- Mn₂CoNi (space group Pmmm), pressurized to 8 GPa: GGA-PBE a-axis lattice constant 2.468 angstrom, b lattice parameter 3.520 angstrom, c-axis length 4.939 angstrom, theoretical density 8.803 g cm⁻³, average nearest-neighbour interatomic distance 2.451 angstrom, distance from nickel to the closest atom in its first coordination shell 2.468 angstrom
- NaBeSb (space group P63/mmc), -0.8% biaxial strain in the (0001) plane: GGA-PBEsol a-axis lattice constant 4.107 angstrom, c-axis length 9.205 angstrom, theoretical density 3.797 g cm⁻³, average nearest-neighbour interatomic distance 2.682 angstrom, distance from sodium to the closest atom in its first coordination shell 3.304 angstrom, largest Na–ligand distance in the first coordination shell 3.304 angstrom [experiment: unstrained NaBeSb (Ni2In type, P63/mmc): a = 4.144, c = 9.32 Å (X-ray diffraction), density = 3.71 g/cm³ (directly measured density)]
- Nb2S3Se (space group P3m1), -1% biaxial strain in the (0001) plane: PBE+D3(BJ) a-axis lattice constant 3.297 angstrom, c-axis length 12.11 angstrom, theoretical density 5.256 g cm⁻³, average nearest-neighbour interatomic distance 2.477 angstrom, distance from niobium to the closest atom in its first coordination shell 2.442 angstrom, largest Nb–ligand distance in the first coordination shell 2.590 angstrom
- HfMoCN (space group P3m1), (0001) in-plane biaxial strain of -2.4%: r2SCAN meta-GGA a-axis lattice constant 3.041 angstrom, c-axis length 5.632 angstrom, theoretical density 11.06 g cm⁻³, average nearest-neighbour interatomic distance 2.199 angstrom, distance from nitrogen to the closest atom in its first coordination shell 2.224 angstrom, largest N–ligand distance in the first coordination shell 2.294 angstrom
- Co₃Pd₂Ge₂Si₃ (space group Cmmm): GGA-PBEsol a-axis lattice constant 3.795 angstrom, b lattice parameter 26.52 angstrom, c-axis length 2.624 angstrom, theoretical density 7.788 g cm⁻³, average nearest-neighbour interatomic distance 2.366 angstrom, distance from germanium to the closest atom in its first coordination shell 2.383 angstrom
- TiTaGeSi₃ (space group C2), pressurized to 6 GPa: GGA-PBEsol a-axis lattice constant 4.765 angstrom, b lattice parameter 8.207 angstrom, c-axis length 4.901 angstrom, theoretical density 7.643 g cm⁻³, average nearest-neighbour interatomic distance 2.532 angstrom, distance from tantalum to the closest atom in its first coordination shell 2.565 angstrom
- InGaP₂ (space group P3m1): GGA-PBEsol a-axis lattice constant 3.986 angstrom, c-axis length 6.593 angstrom, theoretical density 4.512 g cm⁻³, average nearest-neighbour interatomic distance 2.405 angstrom, distance from indium to the closest atom in its first coordination shell 2.493 angstrom, largest In–ligand distance in the first coordination shell 2.544 angstrom
- Zr2TiSiO8 (space group I-4m2): GGA-PBE a-axis lattice constant 6.769 angstrom, c-axis length 6.225 angstrom, theoretical density 4.498 g cm⁻³, average nearest-neighbour interatomic distance 1.797 angstrom, distance from oxygen to the closest atom in its first coordination shell 1.650 angstrom, largest O–ligand distance in the first coordination shell 1.802 angstrom
- Cr2Co4Ta2Si7 (space group I4/mmm): GGA-PBE a-axis lattice constant 12.35 angstrom, c-axis length 4.916 angstrom
- Fe2Co5Ni (space group P4/mmm), -1% uniaxial strain along [001]: GGA-PBEsol a-axis lattice constant 2.453 angstrom, c-axis length 13.99 angstrom, theoretical density 9.169 g cm⁻³, average nearest-neighbour interatomic distance 2.443 angstrom, distance from nickel to the closest atom in its first coordination shell 2.446 angstrom, largest Ni–ligand distance in the first coordination shell 2.453 angstrom
- PbSnP₂ (space group R3m), (0001) in-plane biaxial strain of +3%: PBE+D3(BJ) a-axis lattice constant 4.140 angstrom, c-axis length 25.82 angstrom, theoretical density 5.042 g cm⁻³, average nearest-neighbour interatomic distance 2.583 angstrom, distance from phosphorus to the closest atom in its first coordination shell 2.492 angstrom, largest P–ligand distance in the first coordination shell 2.733 angstrom
- SnWS₃Se (space group P3m1), (0001) in-plane biaxial strain of +2%: r²SCAN+D3(BJ) a-axis lattice constant 3.470 angstrom, c-axis length 12.31 angstrom, theoretical density 6.179 g cm⁻³, average nearest-neighbour interatomic distance 2.540 angstrom, distance from tin to the closest atom in its first coordination shell 2.569 angstrom, largest Sn–ligand distance in the first coordination shell 2.575 angstrom
- V₆FeNi (space group Pm-3): GGA-PBE a-axis lattice constant 4.656 angstrom, theoretical density 6.911 g cm⁻³, average nearest-neighbour interatomic distance 2.381 angstrom
- V₄Ni₄SnSi₃ (space group P-43m), -2.4% uniaxial strain parallel to [111]: GGA-PBE a-axis lattice constant 5.569 angstrom, theoretical density 6.170 g cm⁻³, average nearest-neighbour interatomic distance 2.347 angstrom, distance from vanadium to the closest atom in its first coordination shell 2.252 angstrom, largest V–ligand distance in the first coordination shell 2.483 angstrom, mean transverse normal strain 0.716 %
- PbCdSe₂ (space group R-3m), pressurized to 1 GPa: r2SCAN meta-GGA a-axis lattice constant 4.172 angstrom, c-axis length 20.45 angstrom, theoretical density 7.717 g cm⁻³, average nearest-neighbour interatomic distance 2.905 angstrom, average of the 6 shortest interatomic distances from the Cd site 2.857 angstrom
- Zr₂NiAuIn (space group Cmmm): GGA-PBEsol a-axis lattice constant 10.26 angstrom, b lattice parameter 10.60 angstrom, c-axis length 3.375 angstrom, theoretical density 10.00 g cm⁻³, average nearest-neighbour interatomic distance 2.668 angstrom